DFT results

Q: What does PBE give for baddeleyite-type TaNO?
A: The shortest interatomic contact is 2.026 Å.

Q: What does PBEsol give for PdNi3 (P21/m)?
A: The shortest interatomic contact is 2.431 Å.

Q: What does PBE give for MgZnO2 (Cm)?
A: The shortest interatomic contact is 1.980 Å.

Task: estimate the PBE result for the (110) surface plane of L10 AuAg (6.2 Å thick) (remark: doubtful).
Answer: shortest interatomic contact 2.883 Å

Task: estimate the PBEsol result for MgAl4 (C2/m).
Answer: shortest interatomic contact 2.848 Å

Task: estimate the PBEsol result for Ti₂W₃ (C2/m).
Answer: shortest interatomic contact 2.676 Å

Task: estimate the PBEsol result for Mn₂CoNiP₂ (P2₁/m).
Answer: shortest interatomic contact 2.140 Å

Q: What does PBEsol give for Y₂Al₃As₂ (C2/m)?
A: The shortest interatomic contact is 2.631 Å.

Q: What does PBE give for iridium ditelluride (IrTe₂) (C2/m)?
A: The shortest interatomic contact is 2.630 Å.

Task: estimate the PBE result for BiSb₃Se₃Te₃ (Cm).
Answer: shortest interatomic contact 2.716 Å

Task: estimate the PBE result for LaAsO3 (P21/m).
Answer: shortest interatomic contact 1.803 Å

Task: estimate the LDA result for RuIr₅ (C2/m).
Answer: shortest interatomic contact 2.666 Å

Task: estimate the PBEsol result for the (001) surface plane of rock-salt muriate of potash (15.6 Å thick) (remark: doubtful).
Answer: shortest interatomic contact 3.091 Å

Task: estimate the PBE result for ordered Ge₀.₅Si₀.₅O₂ (C2).
Answer: shortest interatomic contact 1.631 Å

Task: estimate the r2SCAN result for NbP2 (C2/m).
Answer: shortest interatomic contact 2.192 Å

Task: estimate the PBEsol result for YSc₄N₅ (C2/m).
Answer: shortest interatomic contact 2.183 Å

Task: estimate the PBEsol result for scandium orthotantalate (ScTaO₄) (C2/m).
Answer: shortest interatomic contact 1.833 Å

Task: estimate the PBE result for WMo (P21/m).
Answer: shortest interatomic contact 2.743 Å

Q: What does PBE give for ordered Sn₀.₅Ge₀.₅O₂ (P2/c)?
A: The shortest interatomic contact is 1.890 Å.

Q: What does PBE give for Al₄GeO₈ (C2/m)?
A: The shortest interatomic contact is 1.761 Å.

Task: estimate the PBEsol result for ordered Cs₀.₅Rb₀.₅ (P2₁/m).
Answer: shortest interatomic contact 4.957 Å

Task: estimate the PBE result for FeNi4 (C2/m).
Answer: shortest interatomic contact 2.489 Å

Q: What does PBEsol give for AlIn₅As₆ (Cm)?
A: The shortest interatomic contact is 2.477 Å.

Task: estimate the r2SCAN result for TaAsP (C2/m).
Answer: shortest interatomic contact 2.231 Å

Task: estimate the LDA result for TiMo (C2/m).
Answer: shortest interatomic contact 2.622 Å

Task: estimate the PBEsol result for IrPtGeSi (P2₁/m).
Answer: shortest interatomic contact 2.374 Å

Q: What does LDA give for In₂AlPAs₂ (Cm)?
A: The shortest interatomic contact is 2.344 Å.

Q: What does PBEsol give for TiW₄ (C2/m)?
A: The shortest interatomic contact is 2.703 Å.

Task: estimate the PBE result for LiCa₄GaAs₄ (Cm).
Answer: shortest interatomic contact 2.479 Å

Task: estimate the PBEsol result for ordered Hf₀.₅Ti₀.₅O₂ (C2/m).
Answer: shortest interatomic contact 1.876 Å

Q: What does PBEsol give for TaNbO₅ (P2₁/m)?
A: The shortest interatomic contact is 1.797 Å.

Task: estimate the PBE result for Nb3Al8 (C2/m).
Answer: shortest interatomic contact 2.707 Å